reaction RuO4* → RuO3* + O* on Al-terminated RuAl(100) precovered with 16.7 O per nm², simulation cell of 1.07 nm² in the surface plane / harmonic transition-state theory on optB88-vdW//rev-vdW-DF2 (remark: the same calculation in rev-vdW-DF2 missed its lab check on clean surfaces' barriers; the surface itself rearranges; the layer rearranges into a lower form than its reference; an adsorbed state may be short-lived; the layer has a lower arrangement that the search missed; may be too fast, as any rise to the separated fragments isn't counted; a reactant or product has no intact minimum) / log10 of the reverse reaction rate per site in s⁻¹ at unit coverages and 300 °C -7.6
PF₃* → PF₂* + F* step on the Ni-terminated δ-Ni₂Si(100) slab (axes b < a < c) / harmonic transition-state theory on r²SCAN+rVV10//rev-vdW-DF2 (remark: the same calculation in rev-vdW-DF2 missed its lab check on barriers) / 200 °C forward rate constant, log10(k/s⁻¹) -0.5 / 300 °C forward rate constant, log10(k/s⁻¹) 1.8 / 400 °C forward rate constant, log10(k/s⁻¹) 3.5 / log10 of the reverse reaction rate per site in s⁻¹ at unit coverages and 300 °C 1.0 / common logarithm of the reaction probability per molecule striking the surface from the gas at 300 °C 0.0
SiClN(CH₃)₂* dissociation into SiN(CH₃)₂* and Cl* on the Si-terminated C49-TiSi₂(021) surface (a < c < b) / optB88-vdW//rev-vdW-DF2 (remark: not checked against measurements) / ΔE_r (each adsorbed species calculated separately) -0.41 eV
aqueous cleavage of the Si-O bond of Si(OH)3-OH by HF2⁻ with NH4⁺, 3 more waters included explicitly, 1 mol dm⁻³ etchant with its components already associated, proceeds associatively / DLPNO-CCSD(T)/CBS//B3LYP-D4 plus ωB97M-V/SMD solvation (remark: this method missed its lab check) / ΔG‡(25 °C, largest rise from reactants or any earlier minimum) 55.9 kJ mol⁻¹ / log10 of the Eyring rate constant per bond (s⁻¹) at 25 °C and 1 M preassociated etchant 3.0
clean Co(0001), reaction HfCp(NMe2)3 → C11H22HfN3* + H* (by C-H scission; HfCp(NMe2)3 = (cyclopentadienyl)tris(dimethylamido)hafnium), lateral cell area: 0.84 nm² / rev-vdW-DF2//r²SCAN+rVV10 (remark: r2SCAN+rVV10 missed its lab check on barriers; crowded by its periodic images) / barrier height measured from the adsorbed state 0.65 eV / transition-state energy referenced to the reactants at infinite separation -0.87 eV
gas-phase reaction V(NtBu)(OH)3 → V(NtBu)(OH)2 + OH / a collision-limit estimate on CCSD(T)//PBE0-D3(BJ) (remark: not checked against measurements) / log10 of the upper-bound first-order rate constant (s⁻¹) in the high-pressure limit at 200 °C -25.0 / log10 of the upper-bound first-order rate constant (s⁻¹) in the high-pressure limit at 300 °C -17.3 / log10 of the upper-bound first-order rate constant (s⁻¹) in the high-pressure limit at 400 °C -11.8
non-crystalline SiO₂ with 4.1 surface OH groups per square nanometer, reaction O-H* + Ru(chd)(CO)3 → O-Ru(CO)3(chd·H)* (Ru(chd)(CO)3 = tricarbonyl(1,3-cyclohexadiene)ruthenium) at a full inhibitor layer of acetic acid (bound by AcOH + OH* → C2H3O2* + H2O; 3.4 per nm²), less one molecule per cell,, lateral cell area: 1.45 nm² / r²SCAN+rVV10 (remark: not checked against measurements; one patch of a glass that a learned potential made; the slab has a lower form) / reaction energy from the separated reactants to the adsorbed products -0.04 eV
monoclinic ZrO₂, Hᵢ, q = +1 / DFT (PBEsol) / d_NN(H–Zr) 2.36 Å / H–Zr stretching force constant for the nearest Zr atom 2.5 eV/Å² / d(H–O) for the 4th nearest O atom 2.47 Å / H–O stretching force constant for the 4th nearest O atom -0.6 eV/Å²
P-for-Al substitution at the Σ9 (221)[1-10] STGB of CsCl-type NiAl, area per solute atom of 0.74 nm² / RPBE (remark: not checked against measurements; the cut leaves faces that lie above the crystal's plain ones) / Rice-Wang ΔW_sep per solute, most favorable free-surface site on either side of the fracture (< 0 embrittling) -0.99 eV
clean p(2×2)-reconstructed Ge(100) surface with asymmetric (buckled) dimers after uptake of 1.6 N atoms/nm², lateral cell area of 1.28 nm² / r²SCAN+rVV10 (remark: a rebuilt layer, which a real surface needn't reach) / average Bader effective charge of introduced N bonded to 3 Ge, at least one at a height exceeding 0.6 Å above that N -1.51 e / average N-Ge bond length for added N bonded to 3 Ge (at least one of them more than 0.6 Å above the N) 1.888 Å
nitrided SiO2 on Si(001), Si atom (bonded to 4 Si at 2.35 to 2.36 Å; 8.7 Å into the Si from the interface) in a stack / HSE06 ΔSCF (remark: atoms' shifts narrowly missed their lab check; one small model of the interface; the frozen core made Si's shifts 12% too large in test molecules) / ΔBE(Si 2p) vs. the mean in the Si interior 0.00 eV
LiTaO3 (space group R3c), LiNbO3-type structure, in shear on (0001) along [2-1-10], other stresses relaxed / HSE06 on r²SCAN geometries (remark: on a coarse k-mesh that may miss the band edges) / bandgap at the r2SCAN peak stress 5.46 eV
gaseous [LiF]2, name: lithium fluoride dimer / ωB97X-D3(BJ) / mode 1 harmonic frequency (6 modes sorted low to high) 294 1/cm / mode 2 harmonic frequency (6 modes sorted low to high) 372 1/cm / mode 3 harmonic frequency (6 modes sorted low to high) 564 1/cm / mode 4 harmonic frequency (6 modes sorted low to high) 578 1/cm / mode 5 harmonic frequency (6 modes sorted low to high) 675 1/cm / mode 6 harmonic frequency (6 modes sorted low to high) 680 1/cm
outward diffusion of H at the Si-terminated NiSi2(111) surface, the most weakly bound atom of an adsorbed layer of 9.8 H atoms/nm² (5 per cell), with the others left on the surface, from its most stable site up to 2.58 Å deep to that on the surface / RPBE on rescaled rev-vdW-DF2 geometries (remark: not checked against measurements) / overall activation energy (no ZPE) 0.31 eV
layered hexagonal (held flat) AlN with Er on 8.33% of the cation sites, stress-free, one quasi-random Al44Er4N48 cell / DFT (PBEsol) (remark: not checked against measurements) / energy relative to the wurtzite-type (B4) structure 174.6 meV per formula unit
amorphous In-Ga-Zn oxide (In:Ga:Zn = 1:3:6), O atom (neighbours Ga at 1.83 Å (which has 3 O), Zn at 1.97 Å (4 O), Zn at 2.01 Å (4 O), Zn at 2.22 Å (4 O); 3.1 Å from the defect) at an O vacancy (charge +1; the missing O was bonded to 1 Ga and 3 Zn; nearest metals Zn at 1.8 Å, Ga at 1.8 Å, Zn at 2.4 Å, Zn at 2.7 Å and Zn at 3.3 Å) / LAK on r²SCAN geometries (remark: not checked against measurements; a learned potential made the glass; this form is never the stable one in HSE06) / Fermi contact coupling A_iso of ¹⁷O -32.8 MHz / principal value of A(¹⁷O) with the smallest magnitude -20.5 MHz / ¹⁷O hyperfine tensor eigenvalue of second-largest magnitude -20.8 MHz / ¹⁷O hyperfine principal value (largest in magnitude) -57.0 MHz
an isolated pair of neutral Li and Lu atoms, lowest electronic state found, head-on collision, by centre-of-mass energy / scalar-relativistic ωB97M-V (remark: not checked against measurements) / closest-approach distance at 1000 eV 0.3438 Å / closest-approach distance at 3000 eV 0.2168 Å
aqueous Si(OSiH₃)(OH)₂-OSiH₃ + HF reaction (Si–O cleavage, SiO₂ cluster model), 1 further explicit water, etchant at 1 mol/L, an alternative to the lowest path found, associative path / ωB97M-V/SMD//B3LYP-D4 (remark: this method missed its lab check) / ΔG‡(25 °C, largest rise from reactants or any earlier minimum) 82.0 kJ mol⁻¹
gaseous (tert-butylimido)tris(dimethylamido)tantalum (Ta(NtBu)(NMe2)3), C atom (bonded to 3 H and C; one of 3 alike), isolated, in vacuum / r²SCAN on r²SCAN+rVV10 geometries / net Bader charge of the carbon atom in the ground state 0.00 e / Bader charge on C in the core-hole state, including the charge of the hole -1.11 e
an interstitial O2 molecule in amorphous Ga-Zn oxide (Ga:Zn = 5:1), at a site beside a void where it rests at charge 0 as a triplet O2 molecule, with O bonded to no metal, and O bonded to no metal / HSE06 hybrid DFT (remark: a learned potential made the glass; not checked against measurements, and a related check on crystals missed; one site in one model) / charge-state transition level (0/2-) under the CBM 0.94 eV / charge-state transition level (0/-) under the CBM 0.97 eV / charge-state transition level (-/2-) under the CBM 0.92 eV
Si(110) covered with hydrogen except at the reacting site, band of the rock of CH3 bonded to Si (mixed with the wag of SiH2 bonded to C and Si; Si-C stretch of CH3 bonded to Si; the lower in wavenumber of 2 such; one mode per cell) at the reacting site before the step SiH2CH3* → SiH* + CH4(g) (at two bonded surface atoms (Si-SiH2CH3 and Si-H)), lateral cell size 1.3 nm² / DFT (PBEsol) (remark: not checked against measurements) / infrared band strength per cell for out-of-plane polarisation 10 km/mol
amorphous InGaZnO4 of low density (4.75 g/cm³), O atom (bonded to 1 In and 2 Ga; 3.95 Å from the defect) at interstitial H (charge +1; as a hydroxyl; nearest metals Zn at 2.4 Å, In at 2.5 Å, Zn at 2.8 Å, Zn at 2.9 Å and Ga at 3.2 Å) / LAK on r²SCAN geometries (remark: such values missed their lab check; a learned potential made the glass; includes a lasting rearrangement of the glass) / C_Q (e²qQ/h) of ¹⁷O 5.68 MHz
N on O's site in amorphous In-Ga oxide (In:Ga = 1:5), at an O site originally bonded to Ga at 1.84 Å, Ga at 1.90 Å, Ga at 1.98 Å / r2SCAN meta-GGA (remark: a learned potential made the glass; not checked against measurements, and a related check on crystals missed; one site in one model; includes a lasting rearrangement of the glass) / charge-state transition level (+/-) referenced to the VBM 1.23 eV
cubic BAs (space group No. 216), Lomer dislocation, Burgers vector 1/2⟨110⟩, line along ⟨110⟩, glide plane (001), core structure: 5/7 ring, dipole array with cores 16 Å apart / r2SCAN meta-GGA (remark: not checked against measurements; the crystal between the cell's cores is strongly sheared) / smallest B-As bond distance at the B core 1.97 Å / max. B-As bond length, B core 2.32 Å / B-B bond length at the B core 1.78 Å
the gas-phase dissociation NiCl(OH) → Ni(OH) + Cl / PBE0-D3(BJ)//ωB97X-D3(BJ) (remark: not checked against measurements) / dissociation energy at 0 K 4.26 eV
gaseous Te(NCO)2, name: bis(isocyanato)tellurium / ωB97X-D3(BJ) / central atom–ligand distance d(Te–N) 2.006 Å / angle between two Te–N bonds 97 °
gas-phase dissociation FeCp(CO) → FeCp + CO / r²SCAN-D4//ωB97X-D3(BJ) (remark: not checked against measurements; a ground state's spin is unsure) / dissociation energy at 0 K 2.30 eV
a-Si₃N₄ with 4.3 NH₂/nm² and 4.3 NH/nm², reaction [C4H6O2]H* + RuO4 → [C4H6O2]ORuO2(OH)* at a full inhibitor layer of butanoic acid (bound by nPrCOOH + NH2* → C4H7O2* + NH3; 4.3 per nm²), less one molecule per cell,, lateral cell area: 1.16 nm² / HSE06-D3(BJ)//r²SCAN+rVV10 (remark: not checked against measurements; its edge-sharing tetrahedra may be unusually reactive; one patch of a glass that a learned potential made; the slab has a lower form) / reaction energy from the separated reactants to the adsorbed products -1.78 eV
YCl₂ + Br⁺ + 2e⁻ channel in the electron ionization of gas-phase YCl₂Br / PBE0-D3(BJ)//ωB97X-D3(BJ) (remark: not checked against measurements) / thermochemical threshold E_th(0 K) 16.35 eV
otherwise clean Si(001)-2×1 in which the first atom's dimer partner is one Ga atom, reaction H* + H* → H2(g) (recombinative desorption) at neighbouring atoms of two dimers in one row (Si-H and Si-H), 2.36 nm² slab cell / transition-state theory on HSE06-D3(BJ)//r²SCAN+rVV10 (remark: r2SCAN+rVV10 missed its lab check on barriers; a bare dimer is flat rather than buckled in some state) / log k (base 10, s⁻¹), 400 °C -2.3 / log k (base 10, s⁻¹), 600 °C 1.5 / log k (base 10, s⁻¹), 800 °C 3.8 / log k (base 10, s⁻¹), 1000 °C 5.5
Be-doped GaAs (F-43m, 6.9×10²⁰ cm⁻³, 3.12% of Ga sites substituted), periodically repeated neutral impurity with -43m point symmetry, at the pure host's r2SCAN lattice constants / r2SCAN meta-GGA (remark: not checked against measurements) / avg. NN bond length at the Be atom 2.299 Å / magnitude of the Be off-centring from the lattice site 0.00 Å / mean undoped-host bond length at the substitution site 2.454 Å
gas-phase bond fission of IrO₂Br₂ yielding IrO₂Br + Br / B2GP-PLYP-D3(BJ)//ωB97X-D3(BJ) (remark: not checked against measurements; spin-contaminated) / dissociation energy at 0 K 0.55 eV